Calculated properties

Compound  System  Method  Zero-point correction to the activation barrier (from the adsorbed state) [eV]  Zero-point correction to the transition-state energy (relative to the separated reactants) [eV]  Zero-point correction to the adsorption energy before reaction [eV]  Zero-point correction to the reaction energy (from the separated reactants to the product) [eV]
Si(100)-(2×1), with one F on each dimer atom  etch step (*Si)2(*SiF)SnF + HF(g) → (*Si)2SnF2 + *SiHF (HF breaking the Sn-Si dimer bond; Sn in place of the reacting Si atom), 1.18 nm² cell  r2SCAN+rVV10  -0.10  -0.03  0.06  0.02